Computed values

- RhCo2Al4 (space group R-3m), (10-11) surface, 10.4 Å film: GGA-PBEsol calculated band gap 0.00 eV
- Rh₃Pt(110) surface (space group P4/mmm), 3.8 Å slab: GGA-PBEsol (remark: doubtful) average DOS within approximately ±0.2 eV of the Fermi level 2.227 states/eV per atom
- La4PtZn3 (space group P4/mmm), neutral Pt vacancy, 32-atom cell, from the pure elements: GGA-PBEsol formation enthalpy 2.18 eV
- AuSn4Sb3 (space group Pmn21), (010) surface, 8.0 Å film: r2SCAN+SOC (remark: doubtful: it includes the strain energy of another functional's geometry) surface energy γ 0.35 J/m^2
- K₂LiAlH₆ (space group Fm3̄m): GGA-PBEsol polycrystalline P-wave velocity 6.362 km s⁻¹, shear sound speed (polycrystalline) 4.022 km s⁻¹, Debye temperature ΘD from the average sound velocity 584.1 K
- Co₃PtPd₂, (100) thin film, ca. 11 Å thick, in the ordered crystal's own setting, outermost Pd sites occupied by Cu: GGA-PBEsol average DOS within approximately ±0.2 eV of the Fermi level 1.072 states/eV per atom, spin polarization near EF -69.95 %, maximum local spin moment 1.910 Bohr magnetons
- KNa₂P, (110) thin film, ca. 8 Å thick, in the ordered crystal's own setting, outermost Na sites occupied by In: GGA-PBEsol electron work function 2.30 eV
- Fe₃NiSi₄ (space group R3), Ni_Fe×, pure-element reservoirs, 32-atom supercell: MACE-MPA-0 (machine-learned potential) formation enthalpy 0.02 eV
- KAg₂VO₄ (space group I4̄2m): HSE ΔEf -1.53 eV/atom
- AgGeAsO₅ (space group C2/c), V_As×, 32 atoms/cell: TM (remark: doubtful: the moment doesn't fit the electron count, so bands are partly filled on this k-mesh) calculated largest gap near EF 0.876 eV, calculated gap between the highest occupied and lowest unoccupied levels 0.000 eV
- Cu₂HgSiSe₂Te₂(110) surface (space group Fmm2), 5.9 Å slab: r2SCAN+D3(BJ) electron affinity (EA) 5.06 eV
- TiFePt₂ (space group I4/mmm): GGA-PBEsol elastic constant C12 200.2 GPa, elastic constant C13 163.1 GPa, elastic constant C33 373.1 GPa, elastic constant C44 141.6 GPa, maximum local spin moment 2.584 Bohr magnetons, isotropic Poisson ratio (VRH) 0.277
- LaCuS₂ (space group P3m1): HSE calculated Eg (direct) 3.053 eV
- CuIn₂Bi₂ (space group C2/c), In_Bi×, pure-element reservoirs, 30-atom supercell: r2SCAN+SOC (remark: doubtful: it includes the strain energy of another functional's geometry) formation enthalpy -0.30 eV
- TiMn7In (space group Imm2): vdW-DF-cx (remark: doubtful) net spin moment 0.39 μB per atom
- Rb₂PtAs₂ (space group C2/c), Liᵢ×, 30 atoms/cell: MVS total spin moment per cell 1 Bohr magnetons, maximum local spin moment 0.266 Bohr magnetons
- UCoSn(101̄0) surface (space group P6̄2m), 12.0 Å slab: MACE-MPA-0 (machine-learned potential) surface energy γ 1.44 J/m^2
- TaIr (space group Pmma), (001) surface, 14.4 Å film: r²SCAN surface energy γ 2.59 J/m^2
- Zn₆S₅Se (space group P1), Sᵢ×, pure-element reservoirs, 36-atom supercell: SevenNet-l3i5 (machine-learned potential) formation enthalpy 1.97 eV
- Rh2O3(II)-type gallium sesquioxide(100) surface, 14.7 Å slab: HSE calculated Eg (direct) 4.130 eV; vs expt.: bulk Ga2O3 (β, monoclinic, C2/m): smallest direct gap 4.76 eV
- InAlBP₃ (space group P3m1), S_P (next to 1 B), 1 of 27 replaced: HSE (remark: doubtful: it includes the strain energy of another functional's geometry) substitution energy E_sub 0.39 eV
- Ti₅CuAl₄(101) surface (space group P4/mmm), 8.3 Å slab: LDA average DOS within approximately ±0.2 eV of the Fermi level 1.114 states/eV per atom
- GaInSe₃ (space group Cmc2₁): SevenNet-0+D3(BJ) (machine-learned potential) ΔEf -0.56 eV/atom
- CaZn (space group R-3m), (11-20) surface, 10.9 Å film: GGA-PBEsol surface energy γ 0.82 J/m^2
- alpha-ditantalum carbide (space group P3̄m1), Lu_Ta, 1 of 18 replaced: r²SCAN a-axis length 3.125 Å, unit-cell edge length c 4.974 Å, doped-site bond distance d_avg, averaged over the 3 nearest neighbours 2.315 Å, volume change per atom 1.598 %
- Rb2NiF5 (space group P4/mmm): MS1 calculated largest gap near EF 0.763 eV, calculated gap between the highest occupied and lowest unoccupied levels 0.763 eV
- Co₂NiCu₃Al₆ (space group Cm), Pd_Cu (site 2 of 3), 1 of 9 replaced: AM05 (remark: doubtful) total spin moment per cell 0.192 Bohr magnetons, maximum local spin moment 0.037 Bohr magnetons
- ZrIn₂Ga (space group P4/mmm), V_Ga×, pure-element reservoirs, 32-atom supercell: r²SCAN formation enthalpy 0.62 eV
- Ti2NbSn (space group Cmcm), (001) surface, 9.4 Å film: PET-OMat-S (machine-learned potential) surface energy γ 1.66 J/m^2
- CoNi3Cu4 (space group P-4m2), neutral Co-on-Ni antisite (next to 8 Cu and 4 Ni), 32-atom cell: GGA-PBEsol average DOS within approximately ±0.4 eV of the Fermi level 1.061 states/eV per atom, spin polarization near EF -57.89 %, total spin moment per cell 12.44 Bohr magnetons, maximum local spin moment 1.597 Bohr magnetons
- Ca₂Ti₃PbO₁₀ (space group P1̄): M08-HX calculated band gap 7.10 eV
- Ba3AlInO6 (space group Cmcm): r²SCAN average distance between Al and its 5 nearest neighbours 1.902 Å